{"formula": "MgTe", "sg": "R3̄m", "case": "under uniaxial strain of +2% in the [112̄0] direction", "xc": "HSE06+BSE", "refractive index at 589 nm with excitons": 2.640}
{"formula": "AsBe₄Li₄P₃", "sg": "Imm2", "xc": "HSE06", "formation energy [eV/atom]": -0.60}
{"formula": "CaO₂Tl₂", "sg": "R3̄m", "xc": "r²SCAN+rVV10", "hole mass (harmonic mean over directions) [m_e]": 0.709}
{"formula": "Al₃Bi₄Ga₂P", "sg": "R3m", "xc": "HSE06", "volume [Å³/atom]": 29.5}
{"formula": "W", "sg": "Im3̄m", "case": "uniaxially strained by +1% along [111], zero transverse strain", "xc": "r2SCAN", "resistivity times mean free path, ρλ (in the basal plane) [10⁻¹⁶ Ω m²]": 9.021, "resistivity times mean free path, ρλ (along c) [10⁻¹⁶ Ω m²]": 9.182, "energy relative to the unstrained cell [meV/atom]": 2.063, "uniaxial stress, positive in tension [GPa]": 4.433}
{"formula": "CdHg2Zn2Se5", "sg": "R3m", "xc": "r2SCAN", "volume [Å³/atom]": 26.6}
{"formula": "Cd2Be4SOTe4", "sg": "C2", "xc": "r2SCAN", "formation energy [eV/atom]": -0.66}
{"formula": "CoFe₃Mn₂", "sg": "P4/mmm", "xc": "PBEsol+DMFT", "largest lasting moment of a d shell in the paramagnet [μB]": 0.813, "largest instantaneous moment of a d shell [μB]": 2.167, "mass enhancement of the quasiparticles": 1.946}
{"formula": "zircon O₄ScV", "xc": "HISS", "lowest optical phonon at the zone centre (negative if imaginary) [cm⁻¹]": 121.0}
{"formula": "r-BN", "sg": "R3m", "case": "under uniaxial strain of -2% in the [112̄0] direction", "xc": "GFN1-xTB (tight binding)", "energy relative to the unstrained cell [meV/atom]": 9.198, "uniaxial stress, positive in tension [GPa]": -16.08}
{"formula": "ZnO", "sg": "I4/m", "observed": "ZnO (P63mc): band gap 3.2 eV (bulk)", "xc": "GLLB-SC", "calculated band gap [eV]": 2.99}
{"formula": "AgAl7", "sg": "Fm-3m", "xc": "rev-vdW-DF2", "density of states within about 0.2 eV of the Fermi level [states/eV per atom]": 0.285}
{"formula": "As₂Ru₃", "sg": "P3̄m1", "xc": "MACE-MPA-0 (machine-learned potential)", "formation energy [eV/atom]": -0.07}
{"formula": "MnRu₂Sc₂Sn", "sg": "C2/m", "xc": "HSE06", "net magnetic moment [μB/atom]": 0.51}
{"formula": "InGa3Sb2As2", "sg": "Pm", "xc": "SG4", "highest zone-centre vibration of the computed cell [cm⁻¹]": 245.7, "energy of mixing from InGa3Sb4 and InGa3As4 in the Pm structure [meV/atom]": 23.76}
{"formula": "CdLaSi", "sg": "I4₁md", "xc": "r2SCAN", "density [g/cm³]": 6.126, "mean distance to the nearest neighbour [Å]": 2.835, "lattice constant a [Å]": 4.423, "lattice constant c [Å]": 15.48, "mean distance from the Cd site to its 3 nearest neighbours [Å]": 2.567}
{"formula": "Hg₂Se₃TeZn₂", "sg": "Cm", "case": "(001) biaxial strain, ε = +2.4%", "xc": "PET-MAD-S 1.6 (machine-learned potential)", "energy relative to the unstrained cell [meV/atom]": 6.182, "mean in-plane stress, positive in tension [GPa]": 1.518}
{"formula": "Ge₂Ir", "sg": "Pnnm", "xc": "HSE12s", "volume [Å³/atom]": 16.9}
{"formula": "fluorite-type Al₂Pt", "case": "under uniaxial strain of +1.2% in the [111] direction", "xc": "HSE06", "density of states within about 0.2 eV of the Fermi level [states/eV per atom]": 0.337, "mean Fermi velocity [10⁵ m/s]": 11.71, "energy relative to the unstrained cell [meV/atom]": 1.498, "uniaxial stress, positive in tension [GPa]": 2.111}
{"formula": "ordered Ga₀.₂Al₀.₈P", "sg": "Imm2", "xc": "PET-MAD-S 1.6 (machine-learned potential)", "shear modulus (Hill average) [GPa]": 47.99, "Young's modulus (Hill average) [GPa]": 119.9, "Poisson's ratio (Hill average)": 0.249, "Vickers hardness (empirical estimate) [GPa]": 7.246, "longitudinal speed of sound in a polycrystal [km/s]": 7.300, "transverse speed of sound in a polycrystal [km/s]": 4.218}
{"formula": "CdMgSeTe", "sg": "R3m", "xc": "PBEsol", "mean electron effective mass [m_e]": 0.12}
{"formula": "Cd3TeS2", "sg": "C2", "xc": "PBEsol", "volume [Å³/atom]": 24.2}
{"formula": "ordered Mg₀.₈Zn₀.₂Se", "sg": "R3m", "xc": "SCAN", "remark": "doubtful: it includes the strain energy of another functional's geometry", "formation energy [eV/atom]": -1.30}
{"formula": "YScO3", "sg": "Imma", "xc": "HSE06", "volume [Å³/atom]": 12.5}
{"formula": "O₃RaTi", "sg": "Pm3̄m", "xc": "PBE0", "calculated band gap [eV]": 3.76}
{"formula": "Ag2ZnSiS4", "sg": "Pmn21", "xc": "PBEsol+D3", "mean electron effective mass [m_e]": 0.21}
{"formula": "ordered Sn₀.₂₅Si₀.₇₅", "sg": "Cmcm", "case": "(100) biaxial strain, ε = -0.75%", "xc": "TASK", "density of states within about 0.2 eV of the Fermi level [states/eV per atom]": 0.136}
{"formula": "Al₅As₃N₂", "sg": "Imm2", "xc": "PET-MAD-S 1.6 (machine-learned potential)", "volume [Å³/atom]": 16.8}
{"formula": "Sc₂Se₂Te", "sg": "Immm", "xc": "r2SCAN", "density [g/cm³]": 4.610, "mean distance to the nearest neighbour [Å]": 2.739, "lattice constant a [Å]": 3.981, "lattice constant b [Å]": 5.370, "lattice constant c [Å]": 12.65, "mean distance from the Sc site to its 6 nearest neighbours [Å]": 2.768}
{"formula": "Ag₃Zr₂", "sg": "P4/nmm", "case": "(100) biaxial strain, ε = -2%", "xc": "PBEsol", "volume [Å³/atom]": 18.6}
{"formula": "AgBa₂CCo", "sg": "P4/mmm", "xc": "r2SCAN", "volume [Å³/atom]": 25.0}
{"formula": "ZrGeSb", "sg": "P4/nmm", "xc": "HISS", "volume [Å³/atom]": 20.7}